DFT results

reaction Zn(iPr-amd)(C2H5)* → Zn(iPr-amd)* + C2H5* on Cu(111), iPr-amd: N,N'-diisopropylacetamidinate / harmonic transition-state theory on optB88-vdW//rev-vdW-DF2 (remark: the same calculation in rev-vdW-DF2 missed its lab check on barriers) / log10(kf/s⁻¹) at 200 °C: 5.4 / log10(kf/s⁻¹) at 300 °C: 6.7 / log10(kf/s⁻¹) at 400 °C: 7.5 / log10 of the backward rate constant in site⁻¹ s⁻¹ at 300 °C and unit coverages: 4.7 / log10 of the reaction probability per incident gas molecule at 300 °C: 0.0
reaction Cu(hfac)(vtms)* → Cu(CF3C(O)CC(CF3)O)(vtms)* + H* on Al-terminated θ-CuAl2(001) precovered with 5.5 C2H5 per nm², 1.83 nm² cell, hfac: hexafluoroacetylacetonate, vtms: vinyltrimethylsilane, SiC5H12 / harmonic transition-state theory on r²SCAN+rVV10//rev-vdW-DF2 (remark: the same calculation in rev-vdW-DF2 missed its lab check on clean surfaces' barriers; the surface itself rearranges; it may split as it lands; the layer rearranges into a higher form than its reference, and a lower one may exist; may be too fast, as any rise to the separated fragments isn't counted) / log10(kf/s⁻¹) at 200 °C: -16.6 / log10(kf/s⁻¹) at 300 °C: -11.8 / log10(kf/s⁻¹) at 400 °C: -8.4
splitting of surface-bound N2O into surface-bound NO and one nitrogen adatom on ruthenium (0001) precovered with methylcyclopentadienyl at an areal density of 1.9 nm⁻², surface cell area 1.59 nm² / harmonic transition-state theory on optB88-vdW//rev-vdW-DF2 (remark: the same calculation in rev-vdW-DF2 missed its lab check on clean surfaces' barriers) / log10(kf/s⁻¹) at 200 °C: 11.3 / log10(kf/s⁻¹) at 300 °C: 11.6 / log10(kf/s⁻¹) at 400 °C: 11.8 / log10 of the backward rate constant in site⁻¹ s⁻¹ at 300 °C and unit coverages: -7.2 / log10 of the reactive sticking probability at 300 °C, assuming no blocking by the layer: 0.0
the reaction SiHCl3* → SiHCl2* + Cl* on Si-terminated Mo3Si(110) precovered with 8.9 Si per nm², 1.35 nm² cell / harmonic transition-state theory on rev-vdW-DF2 (remark: this method missed its lab check on clean surfaces' barriers) / log10(kf/s⁻¹) at 200 °C: 4.8 / log10(kf/s⁻¹) at 300 °C: 6.1 / log10(kf/s⁻¹) at 400 °C: 6.9 / log10 of the backward rate constant in site⁻¹ s⁻¹ at 300 °C and unit coverages: -1.0 / log10 of the reaction probability per incident gas molecule at 300 °C: -6.1
elementary step WF6* → WF5* + F* on the Si termination of tetragonal WSi2(112) at 7.2 nm⁻² H precoverage, surface cell area 1.24 nm² / harmonic transition-state theory on RPBE//rev-vdW-DF2 (remark: the layer rearranges into a higher form than its reference, and a lower one may exist; only an estimate, as no saddle converged; may be too fast, as any rise to the separated fragments isn't counted; the reactant is unbound in this method, so this means little) / log10(kf/s⁻¹) at 200 °C: 7.0 / log10(kf/s⁻¹) at 300 °C: 7.9 / log10(kf/s⁻¹) at 400 °C: 8.5
the reaction HCOOH* → HCOO* + H* on Ir(211) precovered with 1.6 acac per nm², 1.82 nm² cell, acac: acetylacetonate / harmonic transition-state theory on r²SCAN+rVV10//rev-vdW-DF2 (remark: the same calculation in rev-vdW-DF2 missed its lab check on clean surfaces' barriers; the layer rearranges into a lower form than its reference; the layer has a lower arrangement that the search missed; counts from the reactant's rearranged layer; the top may be too high, as its layer is in a higher form than the reactant's; the search may have missed a lower arrangement of the layer) / log10(kf/s⁻¹) at 200 °C: 10.7 / log10(kf/s⁻¹) at 300 °C: 11.1 / log10(kf/s⁻¹) at 400 °C: 11.4 / log10 of the backward rate constant in site⁻¹ s⁻¹ at 300 °C and unit coverages: -1.6
cleavage of a bond to H in SiHN(C(CH3)(NCH3))(CH3)* forming SiN(C(CH3)(NCH3))(CH3)* and H* on CoSi2(110) terminated by a mixed Co/Si layer / harmonic transition-state theory on optB88-vdW//rev-vdW-DF2 (remark: the same calculation in rev-vdW-DF2 missed its lab check on barriers) / log10(kf/s⁻¹) at 200 °C: 4.6 / log10(kf/s⁻¹) at 300 °C: 6.1 / log10(kf/s⁻¹) at 400 °C: 7.2 / log10 of the backward rate constant in site⁻¹ s⁻¹ at 300 °C and unit coverages: 3.2
the reaction Mo((CH3)3CN)2(N(CH3)2)2* → Mo((CH3)3CN)2(N(CH3)2)* + N(CH3)2* on Mo(321) precovered with 7.8 O per nm², 1.67 nm² cell / harmonic transition-state theory on RPBE//rev-vdW-DF2 (remark: the layer rearranges into a higher form than its reference, and a lower one may exist; it may split as it lands; may be too fast, as any rise to the separated fragments isn't counted; the reactant is unbound in this method, so this means little) / log10(kf/s⁻¹) at 200 °C: 7.4 / log10(kf/s⁻¹) at 300 °C: 8.4 / log10(kf/s⁻¹) at 400 °C: 9.1
reaction Ni(CH2CHCH2)(Cp)* → Ni(CH2CHCH)(Cp)* + H* on Al-terminated Ni2Al3(10-11) / harmonic transition-state theory on r²SCAN+rVV10//rev-vdW-DF2 (remark: the same calculation in rev-vdW-DF2 missed its lab check on barriers; the barrier may be too low, as DFT didn't follow the whole path) / log10(kf/s⁻¹) at 200 °C: 7.4 / log10(kf/s⁻¹) at 300 °C: 8.4 / log10(kf/s⁻¹) at 400 °C: 9.1 / log10 of the backward rate constant in site⁻¹ s⁻¹ at 300 °C and unit coverages: -13.0 / log10 of the reaction probability per incident gas molecule at 300 °C: 0.0
CH3C(CH3)NCHCHN_ads → CH3C(CH2)NCHCHN_ads + H_ads on aluminum-terminated NiAl(100) / harmonic transition-state theory on rev-vdW-DF2 (remark: this method missed its lab check on barriers) / log10(kf/s⁻¹) at 200 °C: 2.8 / log10(kf/s⁻¹) at 300 °C: 4.7 / log10(kf/s⁻¹) at 400 °C: 6.0 / log10 of the backward rate constant in site⁻¹ s⁻¹ at 300 °C and unit coverages: -0.4
the reaction Si2H6* → SiH3SiH2* + H* on Co/Si-terminated CoSi(100) precovered with 3.4 CH2CHCH2 per nm², 1.17 nm² cell / harmonic transition-state theory on rev-vdW-DF2 (remark: this method missed its lab check on clean surfaces' barriers; the layer rearranges into a higher form than its reference, and a lower one may exist; an adsorbed state may be short-lived; it may split as it lands) / log10(kf/s⁻¹) at 200 °C: 12.7 / log10(kf/s⁻¹) at 300 °C: 12.8 / log10(kf/s⁻¹) at 400 °C: 12.9
step Ti(CH3)* + H* → Ti* + CH4* on the Si/Ti-terminated Ti5Si3(0001) surface / harmonic transition-state theory on r²SCAN+rVV10//rev-vdW-DF2 (remark: the same calculation in rev-vdW-DF2 missed its lab check on barriers; run without spin, with rev-vdW-DF2's change with spin added; the program warned about an electronic state; the saddle is only one stage's, and another may be higher; DFT didn't follow the whole path) / log₁₀(k1/s⁻¹), forward step, per site with θ = 1 for each adsorbed reactant, T = 200 °C: -5.3 / log₁₀(k1/s⁻¹), forward step, per site with θ = 1 for each adsorbed reactant, T = 300 °C: -2.0 / log₁₀(k1/s⁻¹), forward step, per site with θ = 1 for each adsorbed reactant, T = 400 °C: 0.3 / log10 of the backward rate constant in site⁻¹ s⁻¹ at 300 °C and unit coverages: 10.3